First-principles data

Crystal; System; Functional; Remark; Trap energy above the valence band of 1L WSe2, +1/-1 transition [eV]
terminal O atom attached to only one Hf near the a-HfO2/monolayer WSe2 heterointerface; 1.3 Å into the amorphous HfO2 from interface 1; r²SCAN+rVV10; "one site in one model; one charge is only metastable; includes a wider rearrangement of the stack; the same calculation in HSE06 missed its lab check"; -0.13